PBE run on hafnium germanate (HfGeO4) (Cmmm, #65) finished: hole eff. mass (directional harmonic avg.) = 1.728 mₑ, Hill-averaged shear modulus G_H = 110.2 GPa, isotropic Young's modulus in the Voigt–Reuss–Hill (VRH) scheme = 281.0 GPa, Poisson's ratio (Hill) = 0.275, aggregate compressional wave velocity V_P = 6.768 km/s
LDA run on HfSr2GeO6 (Fm-3m, #225) (remark: doubtful) finished: hole eff. mass (directional harmonic avg.) = 1.129 mₑ
LDA run on Al3PAsSb (P3m1, #156) finished: hole eff. mass (directional harmonic avg.) = 0.247 mₑ
PBEsol run on vacancy-ordered double perovskite cesium hexaiodoplatinate(IV) (remark: doubtful) finished: hole eff. mass (directional harmonic avg.) = 0.759 mₑ
PBEsol run on CdS (P63mc) finished: hole eff. mass (directional harmonic avg.) = 0.287 mₑ [measured: CdS (wurtzite, zincblende): hole mass = 0.8 m_e (300 K)]
PBEsol run on chalcopyrite zinc germanium diphosphide, +1% [001] uniaxial strain finished: hole eff. mass (directional harmonic avg.) = 0.188 mₑ, E_strained − E_unstrained = 0.549 meV atom⁻¹, uniaxial stress σ (positive in tension) = 0.933 GPa [measured: unstrained ZnGeP2 (chalcopyrite, I-42d): hole mass = 0.5 m_e]
GLLB-SC run on mercury gallium sulfide (HgGa2S4) (Aem2, #39) (remark: doubtful) finished: hole eff. mass (directional harmonic avg.) = 1.015 mₑ
optB88-vdW run on Ti2CaBaO6 (Fm-3m, #225), ε_biax = +0.75% in the (111) plane (remark: doubtful: the result may have an error that comes from the set-up or the analysis) finished: hole eff. mass (directional harmonic avg.) = 1.178 mₑ
PBE+D4 run on ZnMg3O4 (P3m1, #156), ε_biax = +3% in the (11-20) plane, all other strains zero finished: hole eff. mass (directional harmonic avg.) = 1.031 mₑ
GLLB-SC run on AlY2N3 (P-3m1, #164), at p = 8 GPa finished: hole eff. mass (directional harmonic avg.) = 0.455 mₑ
WC run on GaIn2ScN4 (P3m1, #156), ε_biax = -2.4% in the (0001) plane finished: hole eff. mass (directional harmonic avg.) = 0.566 mₑ
PBE run on AlInN2 (Pna2_1, #33), +2% [010] uniaxial strain finished: hole eff. mass (directional harmonic avg.) = 0.468 mₑ, E_strained − E_unstrained = 3.308 meV atom⁻¹, uniaxial stress σ (positive in tension) = 4.130 GPa
r2SCAN run on In4CdMgSe8 (F-43m, #216) finished: hole eff. mass (directional harmonic avg.) = 0.876 mₑ
PBE run on chalcopyrite silver aluminum ditelluride, ε_biax = +0.75% in the (001) plane finished: hole eff. mass (directional harmonic avg.) = 0.246 mₑ, E_strained − E_unstrained = 0.496 meV atom⁻¹, direction-averaged in-plane stress σ_ip (positive for tension) = 0.336 GPa
LAK run on ilmenite cadmium metatitanate (R-3, #148) (remark: doubtful) finished: hole eff. mass (directional harmonic avg.) = 1.453 mₑ
PBE+D3(BJ) run on W4S5Te3 (Cm, #8), ε_biax = -2.4% in the (100) plane finished: hole eff. mass (directional harmonic avg.) = 1.369 mₑ, E_strained − E_unstrained = 17.40 meV atom⁻¹, direction-averaged in-plane stress σ_ip (positive for tension) = -6.019 GPa
PBEsol run on Ga3AlAs4 (Pmm2), +2% biaxial strain in the (100) plane finished: hole eff. mass (directional harmonic avg.) = 0.077 mₑ, E_strained − E_unstrained = 8.037 meV atom⁻¹, direction-averaged in-plane stress σ_ip (positive for tension) = 2.863 GPa
LDA run on berlinite-type gallium(III) phosphate (remark: doubtful) finished: hole eff. mass (directional harmonic avg.) = 3.434 mₑ
optB88-vdW run on PbBa3S4 (Pm-3m, #221) finished: hole eff. mass (directional harmonic avg.) = 0.249 mₑ
PBE run on ZnCdS2 (Ima2, #46), ε_biax = -4.5% in the (100) plane, all other strains zero finished: hole eff. mass (directional harmonic avg.) = 0.397 mₑ, E_strained − E_unstrained = 46.62 meV atom⁻¹, direction-averaged in-plane stress σ_ip (positive for tension) = -7.515 GPa
PBEsol run on NaAs (P212121) finished: hole eff. mass (directional harmonic avg.) = 0.577 mₑ
LDA run on HfPtS4 (P2/m), -1.5% uniaxial strain along [001] finished: hole eff. mass (directional harmonic avg.) = 0.508 mₑ, E_strained − E_unstrained = 1.356 meV atom⁻¹, uniaxial stress σ (positive in tension) = -1.428 GPa
PBE run on BaCaTiZrO6 (F-43m) (remark: doubtful) finished: hole eff. mass (directional harmonic avg.) = 1.255 mₑ
PBE run on Cu2LiSbI6 (P4/m, #83) (remark: doubtful: the gap is so narrow that the bands may be inverted) finished: hole eff. mass (directional harmonic avg.) = 0.042 mₑ
r2SCAN run on Sn2TiSiO8 (Cmm2, #35) finished: hole eff. mass (directional harmonic avg.) = 1.624 mₑ
GLLB-SC run on TiPbSr2O6 (P4mm, #99) finished: hole eff. mass (directional harmonic avg.) = 1.905 mₑ
PW91 run on rock-salt CaSe (Fm-3m), at 0.5 GPa finished: hole eff. mass (directional harmonic avg.) = 0.404 mₑ
r²SCAN+D4 run on Mg5S4Se (R3m) finished: hole eff. mass (directional harmonic avg.) = 0.751 mₑ
LDA run on ZnMgO2 (Cm, #8), ε_biax = +2% in the (010) plane, all other strains zero finished: hole eff. mass (directional harmonic avg.) = 0.829 mₑ, E_strained − E_unstrained = 8.655 meV atom⁻¹, direction-averaged in-plane stress σ_ip (positive for tension) = 5.688 GPa
r²SCAN+D3(BJ) run on In5AlP6 (Cm), +3% uniaxial strain along [001], other dimensions held finished: hole eff. mass (directional harmonic avg.) = 0.198 mₑ
PBE run on YGaBN3 (P3m1, #156) finished: hole eff. mass (directional harmonic avg.) = 0.615 mₑ
PBEsol run on SnGe3Te4 (Cm, #8), ε_biax = -1.2% in the (001) plane (remark: doubtful: the gap is so narrow that the bands may be inverted) finished: hole eff. mass (directional harmonic avg.) = 0.115 mₑ